First-principles data

Q: What does HSE give for the Si-In pair (SiHf–InHf) in monoclinic hafnium dioxide (No. 14) (charge 0, spin 1/2, about C1 symmetry, nucleus: O with 1 O at 2.10 Å and 3 Hf at 2.10 to 2.16 Å, 2.1 Å from the atom with the most spin) (remark: a lower, rearranged state exists)?
A: The smallest-magnitude principal value of the ¹⁷O hyperfine tensor is -1.95 MHz, the ¹⁷O HFC principal value A_ii (second largest in magnitude) is -2.49 MHz, the largest-magnitude principal value of the ¹⁷O hyperfine tensor is -230 MHz and the core-polarization contribution to the ¹⁷O isotropic hyperfine coupling constant is 64.8 MHz.

Task: estimate the HSE06 ΔSCF on r²SCAN+rVV10 geometries result for a C atom (in C2H3Cl2HfO2; bonded to 2 O and C) of the adsorbed product of the step O-HfCl3* + AcOH → O-HfCl2(OAc)* + HCl (earlier: HfCl4 binds at O-H and loses Cl as HCl) on α-cristobalite SiO2(101) with 4.9 single silanols per nm² (coverage 0.61 per nm²) (remark: not checked against measurements; the product may have lower forms; less sure, as electrons probably drifted into a level that the hole pulls down).
Answer: C 1s binding energy shift relative to C bonded to 2 O and C in gas-phase AcOH -0.18 eV